* surface-hydroxylated hexagonal La2O3(0001) with a rearranged, OH-bearing structure, after adsorption of 3.3 × 10¹⁴ HCl molecules/cm², simulation cell with a 1.20 nm² cross-section parallel to the surface: r2SCAN+rVV10 (remark: a rebuilt layer, which a real surface needn't reach) change in vacuum level on surface modification, aligned to the potential in the slab interior 1.58 eV
* fluorite CaF2, Y on the Ca site, total magnetic moment 0 μB for q = +1 and 1 μB for q = 0: r2SCAN (remark: one charge is never the lowest (negative U); such energies were too low in their lab check) E_opt (vertical), electron photoionization to the conduction band from charge 0 2.06 eV, vertical emission energy for radiative hole capture at charge state 0 5.97 eV
* the reaction N2H4* → 2 NH2* on Ru(10-15) precovered with 1.8 (EtCp) per nm², 1.69 nm² cell: rev-vdW-DF2 (remark: this method missed its lab check on clean surfaces' barriers) forward activation barrier from the adsorbed reactant 0.20 eV, activation barrier for the back reaction starting from separately adsorbed products 2.89 eV
* amorphous Ga-Zn-O with Ga:Zn = 5:1, O atom (bonded to 3 Ga and 1 Zn; 2.77 Å from the defect) at an O vacancy (charge 0; the missing O was bonded to 3 Ga; nearest metals Ga at 1.4 Å, Ga at 1.6 Å, Ga at 2.0 Å, Ga at 2.8 Å and Zn at 3.1 Å): r2SCAN (remark: not checked against measurements; a learned potential made the glass; with the core hole its sign may differ) initial-state oxygen 1s core-electron binding energy minus its mean value in the film without defects 0.59 eV, initial-state oxygen 1s core-electron binding energy minus that of the same atom without the defect 0.07 eV
* F on O's site in amorphous Ga-Zn oxide (Ga:Zn = 2:1), at an O site originally bonded to Ga at 1.86 Å, Ga at 1.92 Å, Ga at 2.02 Å: HISS (remark: a learned potential made the glass; not checked against measurements; one site in one model) Fermi level, counted upwards from the conduction band minimum, at which the ion takes two electrons and parts into a neutral O vacancy and a distant ion (charge +1) 0.08 eV
* Ag at the Σ11 (113)[1-10] symmetric tilt grain boundary in bcc Mo, one solute atom per 0.99 nm²: r2SCAN (remark: not checked against measurements) free surface segregation energy E_seg (bulk Mo substitutional reference, as-cleaved solute site, exothermic negative) -2.23 eV
* HfN in Fm-3m, #225, V_Hf–Cl complex, Cl with 6 N and 4 Hf neighbors, including Hf vacancy formation, chemical potentials from gaseous Cl2 for Cl and the pure element for Hf: PBEsol on rescaled r2SCAN geometries (remark: not checked against measurements) solution energy without ZPE correction 5.59 eV, solution energy with zero-point vibrational energy (ZPVE) evaluated at the r2SCAN level 5.63 eV
* θ-Al2O3 in C2/m, Ga on Al's site next to Mg on Al's site, charge +1, spin 1, on the Al site with 4 O at a mean 1.77 Å and the Al site with 6 O at a mean 1.93 Å, about C1 symmetry, nucleus: Al with 4 O at 1.73 to 1.83 Å, 1.83 Å from the atom with the most spin: DD-PBE0 on HSE06 geometries quadrupole coupling constant C_Q(²⁷Al) 10.5 MHz, N↑ − N↓ in the atom's Voronoi cell -0.003 electrons
* 4H-SiC in P63mc, #186, Pd on the Si site, 4H structure at 300 K, h site of the Si sublattice, defect charge +2, 1 × 10^20 defects per cm³, scattering by free carriers omitted, single-mode RTA: PBEsol (partly with r2SCAN force constants) + T-matrix and Boltzmann transport (remark: the same calculation in r2SCAN missed its lab check on dopants that give free carriers; the defect's scattering is probably a little low; from a small supercell, whose images affect the defect strongly) phonon frequency at 50% cumulative lattice thermal conductivity 2.6 THz, phonon MFP at 50% thermal conductivity accumulation 1000 nm
* quartz (SiO2) in P3221, #154, defect pair of Al on the Si site and Hf on the Si site, charge 0, spin 1/2, about C1 symmetry, nucleus: O with 1 Si at 1.62 Å and 1 Al at 1.73 Å, 2.38 Å from the atom with the most spin: HSE06 (remark: HSE06, which gave the structure, may spread the hole too far) site-projected net spin of p character (PAW sphere) 0.236 electrons
* vacant oxygen site near the boundary between (11-20)-oriented ZnO and its amorphous Al2O3 overlayer, molecular O2 reference state, Fermi level at E_v of ZnO, site bonded to 3 Al lying 2.3 Å into amorphous Al2O3 from interface 2: r2SCAN (remark: one site in one model; a nearby site is lower; a lower state of another sort isn't counted; not converged with the cell's size; a lower structure may be missing; not checked against measurements) formation energy for a defect charge of +2 3.31 eV
* reaction IrCp(CO)2* → Ir(CO)2* + (Cp)* on Ir(111) precovered with 7.4 O per nm², 1.61 nm² of surface per periodic cell: RPBE//rev-vdW-DF2 (remark: the barrier may be far too high, as the path may not begin at the reactant's lowest pose; DFT didn't follow the whole path) forward activation barrier from the adsorbed reactant 1.66 eV, transition-state energy relative to the gas-phase reactant 1.40 eV
* reaction iPr-dad* → CH3CH(CH3)NCHCHNC(CH3)CH3* + H* on Ni/Si-terminated NiSi(010) (axes b < a < c), iPr-dad: 1,4-diisopropyl-1,4-diazabutadiene: harmonic transition-state theory on RPBE//rev-vdW-DF2 (remark: may include a sideways shift of the top layer, which this method favours) log10(k_1/s⁻¹), forward step, T = 200 °C 4.0, log10(k_1/s⁻¹), forward step, T = 300 °C 5.5, log10(k_1/s⁻¹), forward step, T = 400 °C 6.6, log10 of the reverse rate constant in s⁻¹ at 300 °C, per site at unit coverages 7.6, log10 of the fraction of gas-phase collisions with the surface that lead to reaction at 300 °C -3.8
* ZrO2 (polar orthorhombic Pca2₁) doped with Er on 6.25% of the cation sublattice and charge-balanced by vacancies on 1.56% of O sites, ε = -2% (biaxial), (111) film, Zr30Er2O63 SQS supercell, uniform P reversal, oxygen moving across the cation planes via a Pbcm structure: r2SCAN+rVV10 (remark: 4f levels left out) volume per cation at the transition state 32.86 Å³, calculated band gap E_g (at the transition state) 3.51 eV
* (110)-oriented silicon in which every top surface atom carries one H atom, etch step (*Si)(*SiH)Si(OH)2 + HF(g) → (*SiH)SiF(OH)2 + *SiH (HF breaking the Si-Si back bond; once the site has reacted with 1 H2O), computational cell spanning 1.25 nm² in the surface plane: transition-state theory on HSE06-D3(BJ)//r2SCAN+rVV10 with a ωB97M-V cluster correction (remark: r2SCAN+rVV10 missed its lab check on barriers) log₁₀ of the barrier-crossing rate (s⁻¹ per free site) from the gas phase at 25 °C and 1 Torr -16.0, log₁₀ of the barrier-crossing rate (s⁻¹ per free site) from the gas phase at 250 °C and 1 Torr -7.8, log₁₀ of the barrier-crossing rate (s⁻¹ per free site) from the gas phase at 600 °C and 1 Torr -3.3, log10(k/s⁻¹) for barrier crossing from the adsorbed state at 25 °C -13.5, log10(k/s⁻¹) for barrier crossing from the adsorbed state at 250 °C -2.1, log10(k/s⁻¹) for barrier crossing from the adsorbed state at 600 °C 4.0
* the reaction cyclo[CH2CH2CH2CH2CH2CH2CH2CH2]* → cyclo[CH2CH2CH2CH2CH2CH2CH2CH]* + H* on Rh(100): r2SCAN+rVV10//rev-vdW-DF2 (remark: not checked against measurements) reaction energy relative to isolated adsorbed species, without coadsorbate interactions -0.12 eV
* B3 AlAs, Ge on the Al site, total magnetic moment 0 μB for q = +1 and 1 μB for q = 0: DD-r2SCAN ε(1+/0) − E_v 1.94 eV, E_c − ε(1+/0) 0.41 eV
* pyridine adsorbed on GaN(0001), with three F for every four top Ga atoms, non-dissociative adsorption, θ = 0.95 nm⁻²: rev-vdW-DF2//r2SCAN+rVV10 (remark: not checked against measurements; the slab has an unscreened polarization field; a bond of the surface opens) adsorbate binding energy E_b (more negative = stronger binding) -1.88 eV
* Zn/Hf co-substituted wurtzite AlN with cation-site fractions of 8.33% Zn and 8.33% Hf, (0001) film with ε_xx = ε_yy = +3% in the film plane, one Al40Zn4Hf4N48 SQS supercell, all dipoles reversed together via the layered hexagonal structure: LDA (remark: not checked against measurements) polarisation switching barrier 141.1 meV per formula unit, end-point energy difference of the switching path (final minus initial) at fixed dopant arrangement -2.1 meV per formula unit, ferroelectric polarization P_s along c, half of the total reversal 2P_s 109.3 μC/cm²
* MgCp2 adsorbed on bare monoclinic HfO2(001), non-dissociative adsorption, θ = 0.95 nm⁻²: r2SCAN+rVV10 (remark: not checked against measurements; partly dissociated, with a bond stretched by over 18%; the surface is metastable, as it has a lower form; a bond of the surface opens) adsorbate binding energy E_b (more negative = stronger binding) -2.98 eV
* wurtzite AlN in P63mc, Ca on Al's site next to Hf on Al's site, charge 0: r2SCAN Bader charge of one N atom 1.3 Å from the defect center -2.05 e, Bader charge of one N atom 2.1 Å from the defect center -2.21 e, N Bader charge (mean of 2 atoms, 2.7 Å from defect centre) -2.31 e, Bader charge of one N atom 3.1 Å from the defect center -2.19 e, Bader charge of one N atom 3.2 Å from the defect center -2.19 e, Bader charge of one N atom 3.7 Å from the defect center -2.32 e
* gas-phase ion-pair formation e⁻ + LaPhCl2 → LaCl2⁺ + Ph⁻ + e⁻: ωB97M-V//ωB97X-D3(BJ) (remark: not checked against measurements) thermochemical onset at 0 K 8.21 eV
* transition state of the gas-phase protolysis Ti(NH2)CpCl2 + NH3 → Ti(NH2)2CpCl + HCl, step 2 of the 2-step path with 2S+1 = 1: ωB97X-D3(BJ) magnitude of the imaginary vibrational frequency 283 cm-1, overall charge on the first reactant's atoms by Hirshfeld (stockholder) partitioning 0.00 e
* zinc blende AlN with Sr on 12.5% of the cation sites and Si on 12.5% of the cation sites, stress-free, one quasi-random Al36Sr6Si6N48 cell: r2SCAN+rVV10 (remark: not checked against measurements) a-axis lattice constant 4.476 Å